## Pnnm CrB₄(101)/Pm3̄m SrMnO₃(100)
r²SCAN+rVV10 results
shortest nearest-neighbour distance across the interface: 1.40 Å
interfacial dipole shift: -1.31 eV

## P4/nmm SnO(001) covered by Fm3̄m Ca(100)
r²SCAN+rVV10 with HSE06 band edges results
remark: this method failed a lab check: a barrier's change between two metals on one substrate
n-type Schottky barrier: -0.02 eV
p-type Schottky barrier: 0.27 eV

## a-GeO₂ on top of InAs
r2SCAN results
remark: a learned potential made the glass; this method failed its lab check
dielectric layer mass density: 3.559 g/cm^3
electronic contribution to the insulator's dielectric constant: 2.553

## a-ZrO₂ covered by HfV
r²SCAN with HSE06 band edges results
remark: a learned potential made the glass; doubtful
p-type Schottky barrier: 4.181 eV

## Zn0.0625Mg0.9375S/In0.5625Al0.125Ga0.3125P on Ge(110)
HSE06 with spin–orbit coupling results
valence band offset of Zn₀.₀₆₂₅Mg₀.₉₃₇₅S with respect to In₀.₅₆₂₅Al₀.₁₂₅Ga₀.₃₁₂₅P: -2.023 eV
calculated band gap of Zn₀.₀₆₂₅Mg₀.₉₃₇₅S: 4.373 eV
calculated band gap of In₀.₅₆₂₅Al₀.₁₂₅Ga₀.₃₁₂₅P: 2.006 eV

## HfSi/Cd₂SeTe(001)
r²SCAN with HSE06 band edges results
remark: this method failed a lab check: a barrier's change between two contacts on one III–V crystal; this method failed a lab check: a barrier's change between two nitrides or other such compounds on Si or Ge
n-type Schottky barrier: 0.23 eV
p-type Schottky barrier: 0.87 eV

## SrVO3 on AlAs(001)
r²SCAN with HSE06 band edges results
remark: this method failed its lab check
n-type Schottky barrier: 1.43 eV
p-type Schottky barrier: 0.56 eV

## Pm3̄m TiRu(110)/F4̄3m AlP(110)
r²SCAN+rVV10 results
shortest nearest-neighbour distance across the interface: 2.42 Å
interfacial dipole shift: -0.09 eV

## amorphous B1O1.09N0.27 on monolayer MoSe2
r²SCAN with hybrid band edges results
remark: a learned potential made the glass; this method failed its lab check
conduction band offset of B₁O₁.₀₉N₀.₂₇ with respect to MoSe₂: 2.953 eV
valence band offset of MoSe₂ with respect to B₁O₁.₀₉N₀.₂₇: 3.617 eV

## β-Ga₁.₇₅Al₀.₂₅O₃–β-Ga₂O₃ heterointerface grown on β-Ga₂O₃(2̄01)
a dielectric-dependent hybrid with spin–orbit coupling results
remark: this method failed a lab check: barrier for holes
valence band offset of β-Ga1.75Al0.25O3 with respect to β-Ga2O3: -0.046 eV

## P6₃/mmc BaAgP(101̄0) covered by P6₃/mmc La(0001)
r²SCAN+rVV10 with HSE06 band edges results
remark: this method failed a lab check: a barrier's change between two metals on one substrate
n-type Schottky barrier: 0.48 eV
p-type Schottky barrier: 0.26 eV

## ScSi/CdSe(0001̄)
r2SCAN results
interface energy per unit area: -1.07 J/m2

## Im3̄m Nb(110)/Pnma CaSnO₃(001)
r²SCAN+rVV10 results
remark: this method failed a lab check: work of separation
W_sep: 3.86 J/m2

## P4₂/mnm ZnF₂(110) covered by P6̄m2 MoP(101̄0)
r²SCAN+rVV10 with HSE06 band edges results
remark: this method failed a lab check: a barrier's change between two metals on one substrate
n-type Schottky barrier: 1.44 eV
p-type Schottky barrier: 4.72 eV

## Hf/GaAs(110)
r²SCAN with HSE06 band edges results
remark: this method failed a lab check: a barrier's change between two contacts on one III–V crystal; this method failed a lab check: a barrier's change between two nitrides or other such compounds on Si or Ge
n-type Schottky barrier: 0.45 eV
p-type Schottky barrier: 0.77 eV
measured: Hf on GaAs: Schottky barrier for electrons 0.72 eV (300 K, n-type, chemically etched surface, photoresponse), Schottky barrier for holes 0.68 eV (300 K, p-type, chemically etched surface, orientation unknown, photoresponse)

## ScNiSi/ZnO(0001̄)
r2SCAN results
interface energy per unit area: -2.88 J/m2